Simulation summary

ordered NbAs1.5P0.5 in Cm; DFT-PBEsol; E_f -0.64 eV/atom
IrCuAl2 in P4/mmm; DFT-PBEsol; E_f -0.56 eV/atom
HfTi2C2N in P-3m1; PET-OMat-S (machine-learned potential); E_f -1.21 eV/atom
B2NAs in P-4m2; DFT-PBE; E_f 0.12 eV/atom
AgAuSn in I4/mmm; DFT-PBE; E_f -0.11 eV/atom
Ta3Ru2Al in P4/mmm; vdW-DF-C09 (remark: doubtful: it includes the strain energy of another functional's geometry); E_f -0.23 eV/atom
WMoC in P3m1; WC (remark: doubtful: it includes the strain energy of another functional's geometry); E_f -0.08 eV/atom
TaNbMo in P3m1; optB88-vdW; E_f -0.09 eV/atom
TaVC2 in P-6m2; PET-OMat-S (machine-learned potential); E_f -0.38 eV/atom
NbRh2Al in P4/mmm; DFT-PBEsol; E_f -0.79 eV/atom
ordered Zr0.5Ti1.5N in Amm2; DFT-PBEsol; E_f -1.41 eV/atom
Mo2RuCu in P4mm; PET-OMAD-S (machine-learned potential); E_f 0.22 eV/atom